{"formula": "O vacancy near the amorphous HfO₂/amorphous InGa₃Zn₂O₈ interface", "case": "0.7 Å into the amorphous InGa3Zn2O8 from interface 1, total charge 0, reaction: the O vacancy + H2 → 2 H on its cations", "xc": "r2SCAN meta-GGA", "remark": "one path at one site in one model; an end point may not be fully relaxed; the products have a lower arrangement; not checked against measurements", "EFS relative to neutral site + H₂(g) [eV]": 1.29}
{"formula": "TiN(111) with θ(O) = 1 at the next N sites and θ(H) = 1/3 on top of the O", "case": "pyridine adsorbed, slab cell with a surface area of 0.93 nm²", "xc": "r2SCAN+rVV10", "shortest distance from the molecule's N to the surface's H [angstrom]": 1.61, "q_Bader of the adsorbed molecule [e]": 0.08}
{"formula": "the reaction NH3* + O* → NH2* + OH* on Rh(111)", "xc": "harmonic transition-state theory on rev-vdW-DF2", "remark": "this method missed its lab check on barriers; a lower minimum lies just before the saddle", "log10(kf/s⁻¹) at 200 °C, per site at unit coverages": 2.2, "log10(kf/s⁻¹) at 300 °C, per site at unit coverages": 4.0, "log10(kf/s⁻¹) at 400 °C, per site at unit coverages": 5.3}
{"formula": "copper dialuminide", "sg": "I4/mcm", "case": "free-standing (100) slab, 0.8 nm thick,, 8 atomic layers, Al termination on both faces, as-cut d12 = 1.09 Å to the subsurface Al layer, ordered F overlayer on the top face, coverage 3.5 atoms nm⁻², T = 300 K, I ∥ [001]", "xc": "PBEsol on rescaled r2SCAN geometries", "remark": "not checked against measurements", "G_ball/W (ΔEF = -0.2 eV) [G₀/nm]": 7.92, "G_ball/W (ΔEF = -0.1 eV) [G₀/nm]": 8.06, "G_ball/W (ΔEF = +0.1 eV) [G₀/nm]": 7.36, "G_ball/W (ΔEF = +0.2 eV) [G₀/nm]": 7.63}